Calculated properties

CdZnTe2 [P-4m2], uniaxial strain ∥ [001]: +1.6% by GGA-PBE → lattice parameter a 4.484 Å, lattice constant c 6.543 Å, crystallographic density Dx 5.465 g/cm³, average nearest-neighbor distance ⟨dNN⟩ 2.739 Å, shortest center-to-vertex distance in the Zn coordination polyhedron 2.701 Å, first-shell Zn bond distance (max.) 2.701 Å
GeSi3 [Imm2] by GGA-PBEsol → lattice parameter a 3.874 Å, lattice parameter b 12.79 Å, lattice constant c 6.701 Å, crystallographic density Dx 3.140 g/cm³, average nearest-neighbor distance ⟨dNN⟩ 2.366 Å, shortest center-to-vertex distance in the Ge coordination polyhedron 2.388 Å
BaCaMg4As4 [P2/m], biaxial ε∥ = -1.6%, (001) plane by GGA-PBEsol → lattice parameter a 7.260 Å, lattice parameter b 4.334 Å, lattice constant c 7.704 Å, crystallographic density Dx 3.934 g/cm³, average nearest-neighbor distance ⟨dNN⟩ 2.739 Å, shortest center-to-vertex distance in the Ba coordination polyhedron 3.198 Å
silicon dioxide [C2/c], uniaxial strain ∥ [010]: -4.5% by GGA-PBEsol → lattice parameter a 9.000 Å, lattice parameter b 4.749 Å, crystallographic density Dx 2.345 g/cm³, average nearest-neighbor distance ⟨dNN⟩ 1.615 Å, shortest center-to-vertex distance in the O coordination polyhedron 1.609 Å, first-shell O bond distance (max.) 1.626 Å [experiment: unstrained SiO2 (hexagonal quartz-like): density 2.65 g/cm³]